(021) MnFe2B surface in Pnma, no. 62 by GGA-PBEsol => work function 4.54 eV
TiTaMn6 in Fm-3m, (110) surface by r²SCAN => work function 3.98 eV